The reaction O-Hf(NEtMe)3* + iPrOH → O-Hf(NEtMe)2(OiPr)* + HNEtMe (co-reactant's ligand exchange; following O-H* + Hf(NEtMe)4 → O-Hf(NEtMe)3* + HNEtMe; the grafted Hf is bonded to one O and one OH of the surface) on alpha-cristobalite SiO2 (101) surface, single silanol coverage 4.9 /nm² (slab model with a 1.63 nm² lateral cell) was studied in HSE06-D3(BJ)//r²SCAN+rVV10 (remark: r2SCAN+rVV10 missed its lab check on barriers; the saddle covers only part of the step), where its activation energy from the adsorbed state equals 0.39 eV, its ΔE‡ measured from the infinitely separated reactants equals -0.61 eV, its energy barrier of the reverse surface reaction, from adsorbed products equals 0.42 eV and its energetic span δE, max(Ej − Ei) with state j after state i, desorption included equals 0.53 eV.
The etch step (*Si)3Si• + CF3I(g) → (*Si)3SiI + CF3(g) (the dangling bond taking I from CF3I) on Si(111) with a single hydrogen atom chemisorbed on each first-layer silicon atom (simulation box with 1.15 nm² in-plane area) was studied in RPBE//r²SCAN+rVV10 (remark: r2SCAN+rVV10 missed its lab check on barriers; a barrierless path may exist; semilocal DFT tends to lower or remove radicals' barriers), where its activation energy from the adsorbed state equals 0.44 eV, its transition-state energy minus the sum of the isolated reactant energies equals 0.60 eV, its backward activation energy Ea,b (adsorbed products as reference) equals 0.97 eV and its maximum energy increase from any state to any later state along the reaction path, counting desorption equals 0.60 eV.
Within ωB97M-V//r²SCAN+rVV10, the etch step (*Si)2(*SiH)GeF + HF(g) + H2O(g) → (*Si)(*SiH)GeF2 + *SiH + H2O(g) (HF breaking the Ge-Si back bond, with H2O as the proton's relay) on Si0.5Ge0.5(100) (2×1) reconstruction with one H on each atom of the dimers (initial bond lengths at one Ge site: Ge–F 1.76 Å, Ge–Si 2.40, 2.41, 2.45 Å, cell area 1.22 nm²) (remark: r2SCAN+rVV10 missed its lab check on barriers; one random arrangement of the alloy; other bonds change too) is found to have an activation energy from the adsorbed state of 2.09 eV, a relative energy of the transition state, with the separated reactants as zero of 1.09 eV and a transition-state energy relative to the adsorbed products of 1.59 eV.
Within HSE06-D3(BJ)//r²SCAN+rVV10, the reaction SiH2Cl* → SiHCl* + H* (decomposition of an adsorbed fragment; the group's H moves to a surface Si atom that is three or more bonds from its site, and its Si atom bonds to a surface Si atom that is two bonds from its site) at the two atoms of one dimer (Si-SiH2Cl and Si-Cl) on Si(001)-(2×1), otherwise clean, 1 subsurface P atom under the site (slab model with a 2.36 nm² lateral cell) (remark: r2SCAN+rVV10 missed its lab check on barriers; a bare dimer is flat rather than buckled in some state; a spin crossing wasn't calculated; its electronic state is in doubt) is found to have an E_act of 0.94 eV and a reverse activation energy of 1.30 eV.
The reaction BuSH → SBu* + H* (by S-H scission, opening one of the surface's Si-N bonds; BuSH = butanethiol) on NH2/NH-terminated amorphous Si3N4 (4.3 NH2/nm², 4.3 NH/nm²) (1.16 nm² of surface per supercell) was studied in r²SCAN+rVV10 (remark: this method missed its lab check on barriers; its edge-sharing tetrahedra may be unusually reactive; one patch of a glass that a learned potential made; the slab has a lower form), where its activation barrier from the adsorbed state equals 0.77 eV and its transition-state level, with the zero of energy at the separated reactants equals 0.00 eV.
Within r²SCAN+rVV10, the reaction SiMe2(NMe2)2 → SiMe2(NMe2)* + NMe2* (SiMe2(NMe2)2 = bis(dimethylamino)dimethylsilane) on native oxide of molybdenum, modeled as amorphous MoO3 with 4.1 OH per nm² (1.46 nm² of surface per supercell) (remark: this method missed its lab check on barriers; a structure isn't fully relaxed; an electron probably moves on adsorption; one patch of a glass that a learned potential made; the adsorbed molecule is an ion) is found to have an activation barrier from the adsorbed state of 1.01 eV.
Within optB88-vdW//r²SCAN+rVV10, the reaction OH* + aniline → NHPh* + H2O on amorphous InGaZnO4 film surface with an areal OH density of 6.9/nm² (1.16 nm² of surface per supercell) (remark: r2SCAN+rVV10 missed its lab check on barriers; one patch of a glass that a learned potential made; the slab has a lower form) is found to have an activation barrier from the adsorbed state of 0.60 eV and a transition-state level, with the zero of energy at the separated reactants of -0.56 eV.
The reaction C2H5O* → C2H4 + O* + H* at a full inhibitor layer of ethanol (bound by EtOH + OH* → C2H5O* + H2O; 4.1 per nm²) on amorphous TiO2 with 4.1 OH per nm² (1.46 nm² cell) was studied in HSE06-D3(BJ)//r²SCAN+rVV10 (remark: r2SCAN+rVV10 missed its lab check on layers' densities and losses; one patch of a glass that a learned potential made), where its ΔE‡ equals 1.60 eV, its ΔE_rxn to the adsorbed products equals 0.33 eV, its reaction energy to the separated products equals 0.86 eV and its desorption energy of the gaseous by-product equals 0.53 eV.
Within r²SCAN+rVV10, the reaction MoO2Cl2 → MoO2Cl* + Cl* on bare Pt(111) surface (1.07 nm² of surface per supercell) (remark: this method missed its lab check on barriers; a higher saddle may lie on the way; a lower path may exist; its electronic state is in doubt; the adsorbed molecule has a nearly broken bond) is found to have an activation barrier from the adsorbed state of 0.12 eV.
The reaction MoCl4* + H2 → MoHCl3* + HCl on amorphous HfO2 (6.7 OH nm⁻²) with co-adsorbed MoCl4 and Cl from MoCl5 dissociation (1.19 nm² of surface per supercell) was studied in r²SCAN+rVV10 (remark: not checked against measurements; one patch of a glass that a learned potential made), where its activation barrier from the adsorbed state equals 1.12 eV, its transition-state level, with the zero of energy at the separated reactants equals 1.06 eV, its ΔE, separated reactants → adsorbed products equals 0.91 eV, its reaction energy from the separated reactants to the separated products equals 1.40 eV, its reaction energy from the separated reactants to the separated products, with the surface annealed equals 1.19 eV and its desorption energy of the gaseous by-product equals 0.49 eV.
Within r²SCAN+rVV10, the etch step *CuI + *I → CuI2(g) (the Cu is an adatom, and takes I from the terrace) on Cu(100) with 1.0×10¹⁴ cm⁻² I adsorbed on the terrace (periodic surface cell, 1.01 nm² in area) (remark: not checked against measurements; a higher saddle may lie on the way) is found to have an E_act of 0.16 eV and a transition-state energy relative to the adsorbed products of 0.10 eV.
The reaction SiH2Cl2(g) + H* → SiH2Cl* + HCl(g) (exchange with a surface group; the two bonds swap partners) at a surface Ge atom on H-covered Ge(111) (1.25 nm² cell) was studied in ωB97M-V//r²SCAN+rVV10 with a CCSD(T) cluster correction (remark: not checked against measurements), where its activation energy from the adsorbed state equals 2.22 eV, its ΔE‡ measured from the infinitely separated reactants equals 1.94 eV, its energy barrier of the reverse surface reaction, from adsorbed products equals 1.71 eV and its energetic span δE, max(Ej − Ei) with state j after state i, desorption included equals 2.22 eV.
The reaction Ru(cymene)(chd) → Ru(chd)* + cymene* (Ru(cymene)(chd) = (1,3-cyclohexadiene)(p-cymene)ruthenium) on clean (001) surface of C54-type TiSi2 (1.57 nm² of surface per supercell) was studied in rev-vdW-DF2//r²SCAN+rVV10 (remark: r2SCAN+rVV10 missed its lab check on barriers; a higher saddle may lie on the way; a lower path may exist; its electronic state is in doubt; other bonds change too; the adsorbed molecule has a nearly broken bond; the saddle covers only part of the step; the saddle may be that of another motion; the slab has a lower form), where its activation barrier from the adsorbed state equals 0.80 eV.
The reaction RuO4 → Ru* + O* + O* + O* + O* on bare Mo(110) surface (1.12 nm² of surface per supercell) was studied in optB88-vdW//r²SCAN+rVV10 (remark: r2SCAN+rVV10 missed its lab check on barriers), where its activation barrier from the adsorbed state equals 2.56 eV and its transition-state level, with the zero of energy at the separated reactants equals -5.63 eV.